DFT results

hybrid DFT (HSE06) predicts that Ni4Pd (I4/m, #87) has a calculated energy band gap of 0.00 eV.

MS-PBEl gives Sc3Pd2Al2Ga2 (Pm) a calculated energy band gap of 0.00 eV.